Calculated properties

Formula & Theory & Closest B(ads)–Mo(surf) contact [Å] & B–B bond distance in the adsorbate [Å] \\
\hline
B2 on Mo(110) & rev-vdW-DF2 & 2.12 & 1.59 \\